Calculated properties

crystal & space group & theory & theoretical min. direct gap [eV] & theoretical band-gap energy (incl. SOC) [eV] \\
\hline
CsRb2BiCl6 & P21/c & r2SCAN+rVV10 & 4.51 & 3.35 \\